Calculated properties

AM05 gives Ge1 Pd1 Pt3 Si3 in Pm, no. 6 ((010) in-plane biaxial strain of +0.5%) a near-Fermi-level density of states (DOS, window half-width ≈ 0.2 eV) of 0.242 states/eV per atom, an E_strained − E_unstrained of 0.501 meV per atom and a mean in-plane normal stress in the tension-positive convention of 1.100 GPa.